## Pt5S5Se3Te2 (P3m1), Bi substituting for Se (site 1 of 3), 1 in 9
r²SCAN results
mean density of states in a window of roughly ±0.4 eV centred on EF: 0.285 states/eV per atom

## VZr2Se6 (C2/m)
vdW-DF2 results
mean density of states in a window of roughly ±0.4 eV centred on EF: 0.497 states/eV per atom
spin polarisation of the electronic states near the Fermi level: 69.08 %
largest single-site spin moment (m_max): 1.270 μB

## Al11NbTi4 (P4mm)
r²SCAN+D3(BJ) results
mean density of states in a window of roughly ±0.4 eV centred on EF: 0.394 states/eV per atom

## Sn2GeSi3N8 (Cm), O substituting for N (site 1 of 6), substitution level 1/16
TM results
remark: doubtful: it includes the strain energy of another functional's geometry
substitution energy: -1.54 eV

## VRuRh4 (P2/m)
r²SCAN results
Debye temperature (elastic): 507.9 K

## Ti3TaWC5 (R3m), neutral C vacancy (site 4 of 5), 40-atom cell
r²SCAN+rVV10+SOC results
mean density of states in a window of roughly ±0.4 eV centred on EF: 0.270 states/eV per atom

## Sc2Co3Ga (P63/mmc)
SOGGA results
mean density of states in a window of roughly ±0.4 eV centred on EF: 1.238 states/eV per atom

## Sn3NbS8 (C2/m)
optB88-vdW results
V/N: 23.0 Å³/atom

## TiInTl2Cl6 (R-3)
rev-vdW-DF2+SOC results
mean density of states in a window of roughly ±0.4 eV centred on EF: 0.410 states/eV per atom
largest single-site spin moment (m_max): 0.849 μB
maximum absolute local orbital moment: 0.033 μB

## W3MoN4 (Pmn21), (110) surface, 8.1 Å film
HSE results
WF: 3.82 eV

## Mg4CaSrAs2P2 (Cmmm)
GGA-PBEsol results
remark: doubtful: the cell and its end members may not have kept one structure
formation energy referenced to the Cmmm phases of SrMg2AsP and CaMg2AsP: 1.551 meV atom⁻¹

## Rh2Ta (Pnma), (001) slab, film 8.2 angstroms in thickness
HSE results
remark: doubtful: it includes the strain energy of another functional's geometry
E_surf: 2.46 J/m^2

## PtIrLaSi2 (P4/nmm), (100) slab, film 6.3 angstroms in thickness
r²SCAN results
mean distance to the closest neighbouring atom: 2.533 Å
slab thickness between the outermost nuclei: 4.515 Å
shortest interatomic distance: 2.338 Å

## Zn2CdS2Te (P3m1)
r²SCAN0 results
calculated largest Eg near the Fermi energy: 2.126 eV
calculated electronic gap between occupied and empty levels: 2.126 eV

## Mg3La3PdIn2, (10-10) film, about 13 Å thick (on the ordered crystal's own axes)
r²SCAN results
calculated electronic band gap: 0.00 eV

## Sr3SiN3 (R-3)
MACE-MPA-0 (machine-learned potential) results
formation energy per atom: -0.93 eV per atom